Computed values

HSEsol predicts that MgV4GaC2 (P-6m2) has a density of states within about 0.2 eV of the Fermi level of 0.382 states/eV per atom. r²SCAN+SOC predicts that the (001) surface of PtCu2 (I41/amd) (16.7 Å film) has a density of states within about 0.2 eV of the Fermi level of 0.501 states/eV per atom. HSE06 predicts that the (110) surface of TaNi2Ga (Fm-3m) (6.3 Å film) has a density of states within about 0.2 eV of the Fermi level of 0.516 states/eV per atom. r²SCAN gives the (110) surface of NiAlGe (F-43m, No. 216) (9.9 Å film) (remark: doubtful) a density of states within about 0.2 eV of the Fermi level of 0.320 states/eV per atom. HSE06 predicts that the (100) surface of Ti3Zn2Ga (Cmmm, No. 65) (4.0 Å film) has a density of states within about 0.2 eV of the Fermi level of 0.812 states/eV per atom. r²SCAN+SOC predicts that the (110) surface of Ti5Ru4Rh (P4/mmm) (8.6 Å film) has a density of states within about 0.2 eV of the Fermi level of 0.653 states/eV per atom. vdW-DF3-opt2 predicts that Ti8Al (I4/mmm) has a density of states within about 0.2 eV of the Fermi level of 1.261 states/eV per atom. GGA-PBEsol gives the (0001) surface of TiCu3 (P63/mmc) (8.3 Å film) a density of states within about 0.2 eV of the Fermi level of 1.173 states/eV per atom. HSE12 gives the (100) surface of Y5SiSe5 (C2/m) (12.1 Å film) a density of states within about 0.2 eV of the Fermi level of 0.223 states/eV per atom. r²SCAN+SOC predicts that AuAg5 (P4/mmm, No. 123) has a density of states within about 0.2 eV of the Fermi level of 0.247 states/eV per atom. vdW-DF2 predicts that the (010) surface of TaNb2W2Si10 (Fmmm, No. 69) (8.0 Å film) has a density of states within about 0.2 eV of the Fermi level of 0.524 states/eV per atom. GGA-PBEsol gives the (010) surface of Au5Cu (Amm2, No. 38) (7.1 Å film) a density of states within about 0.2 eV of the Fermi level of 0.337 states/eV per atom. HISS gives the (001) surface of V10Mo (C2/m, No. 12) (11.2 Å film) a density of states within about 0.2 eV of the Fermi level of 0.908 states/eV per atom. r²SCAN gives a (0001) film of Pt2Au (about 14 Å thick ({111} on the underlying cubic axes)) a density of states within about 0.2 eV of the Fermi level of 0.953 states/eV per atom. HSE06 gives the (11-20) surface of Y3Sb2Se (P-3m1, No. 164) (6.4 Å film) a density of states within about 0.2 eV of the Fermi level of 0.352 states/eV per atom. optB88-vdW predicts that the (0001) surface of MoPt3Pd3 (P63/m, No. 176) (9.0 Å film) has a density of states within about 0.2 eV of the Fermi level of 0.934 states/eV per atom. HSE06 gives Mn2PAs (Pmn21, No. 31) a density of states within about 0.2 eV of the Fermi level of 0.402 states/eV per atom, a spin polarisation near the Fermi level of -26.74 % and a largest spin moment on one atom of 2.967 μB. GGA-PBEsol predicts that the (100) surface of Cu2Zn3 (Fdd2, No. 43) (8.7 Å film) has a density of states within about 0.2 eV of the Fermi level of 0.310 states/eV per atom. GGA-PBEsol predicts that the (10-10) surface of hexagonal UPt3 (9.8 Å film) has a density of states within about 0.2 eV of the Fermi level of 1.768 states/eV per atom, a spin polarisation near the Fermi level of 73.97 % and a largest spin moment on one atom of 1.534 μB. vdW-DF2 predicts that the (110) surface of NbVMn2 (P4/mmm, No. 123) (4.1 Å film) (remark: doubtful) has a density of states within about 0.2 eV of the Fermi level of 1.227 states/eV per atom, a spin polarisation near the Fermi level of -21.73 % and a largest spin moment on one atom of 0.949 μB. GGA-PBEsol gives a (100)-cut slab of W2RuNi (about 8 Å thick ({110} on the underlying tetragonal axes), with Rh for the outermost Ni) a density of states within about 0.2 eV of the Fermi level of 0.991 states/eV per atom. GGA-PBEsol predicts that the (110) surface of Ti3FeRh2 (P4/mmm) (8.2 Å film) has a density of states within about 0.2 eV of the Fermi level of 0.890 states/eV per atom. GGA-PBEsol gives the (101) surface of V2Pt (I4/mmm, No. 139) (12.9 Å film) a density of states within about 0.2 eV of the Fermi level of 0.991 states/eV per atom. GGA-PBEsol gives the (010) surface of Mo2AsS2 (P21/m, No. 11) (6.3 Å film) a density of states within about 0.2 eV of the Fermi level of 0.536 states/eV per atom. LDA gives the (110) surface of Sc3Te4 (C2/m, No. 12) (3.9 Å film) a density of states within about 0.2 eV of the Fermi level of 1.172 states/eV per atom. r²SCAN gives LaZnSi (P63/mmc, No. 194) a density of states within about 0.2 eV of the Fermi level of 0.633 states/eV per atom. HSE12s gives the (010) surface of PdCo3SiGe3 (Cm, No. 8) (3.6 Å film) a density of states within about 0.2 eV of the Fermi level of 0.207 states/eV per atom. HSE06 gives the (100) surface of Nb2NiGe2 (C2/m, No. 12) (4.3 Å film) (remark: doubtful) a density of states within about 0.2 eV of the Fermi level of 0.440 states/eV per atom. HSE06 predicts that a (100)-cut slab of SrPt2ZnGe (about 9 Å thick (on the ordered crystal's own axes), with Ir for the outermost Pt) (remark: doubtful) has a density of states within about 0.2 eV of the Fermi level of 0.299 states/eV per atom. vdW-DF-C09 predicts that the (10-11) surface of Co2CuSn4 (R-3m, No. 166) (3.5 Å film) (remark: doubtful) has a density of states within about 0.2 eV of the Fermi level of 0.839 states/eV per atom. r²SCAN gives a (11-20)-cut slab of Ca2LaAg2Ge2 (about 11 Å thick (on the ordered crystal's own axes), with Li for the outermost Ag) a density of states within about 0.2 eV of the Fermi level of 0.418 states/eV per atom. vdW-DF3-opt1 gives the (10-11) surface of Ta3In2Se6 (R32, No. 155) (15.1 Å film) a density of states within about 0.2 eV of the Fermi level of 0.323 states/eV per atom.